Calculated properties

formula	symmetry	case	functional	result
Ag4Zn3	Cmmm	neutral Ag vacancy (15-fold site), 28-atom cell	DFT-r2SCAN	mean outward relaxation of the nearest neighbours around the defect -0.025 Å; max. displacement of host atoms 0.410 Å
La4YSe5	I4/mmm	Te substituting for Se (next to 6 La), 1 in 25	DFT-r2SCAN	density of states within about 0.4 eV of the Fermi energy 0.568 states/eV per atom
Li2CaBr4(010) surface	C2/m, monoclinic	8.5 Å thick film	HISS	calculated direct band gap 5.877 eV
Ti2TaRu4Al	R3m, rhombohedral	neutral Ti on the Al site (Ti_Al), 32-atom supercell	DFT-HSE06	density of states within about 0.4 eV of the Fermi energy 0.117 states/eV per atom
Mg3S2Te	Cm, monoclinic	-	HSEsol	electron effective mass 0.24 m0
WMn2Si	P4/mmm	Al substituting for Si, 1 in 8	DFT-r2SCAN	ΔE_sub 0.17 eV
TiNbWCo9	Amm2	Ir substituting for Co (next to 8 Co, 2 Nb and 2 W), 1 in 18	DFT-HSE06	density of states within about 0.4 eV of the Fermi energy 0.360 states/eV per atom
Pt2NiAg	-	film, in (11-20) orientation,, ~8 Å thick, outermost Ag replaced by Au	DFT-PBEsol	density of states within about 0.2 eV of the Fermi energy 1.383 states/eV per atom; spin polarization around the Fermi energy -52.41 %; maximum local spin moment 0.934 μ_B